{"formula": "Pt", "sg": "Fm-3m", "case": "(132) surface, unreconstructed, vicinal to (111)", "expt.": "Pt (Fm-3m): work function 5.7 eV", "xc": "RPBE on rescaled PBEsol geometries", "remark": "not checked against measurements", "WF [eV]": 5.31}
{"formula": "N1 Ti1 (332)", "sg": "No. 225", "case": "bulk-terminated steps on Ti-terminated (111) terraces, most stable edge termination in PBEsol at chemical potentials midway between the elemental limits, lowest-coordinated atom Ti (CN = 3), N excess of 0.67 per step period versus bulk plus terraces", "expt.": "N1 Ti1 (Fm-3m): work function 4.6 eV", "xc": "RPBE on rescaled PBEsol geometries", "remark": "not checked against measurements", "WF [eV]": 4.14}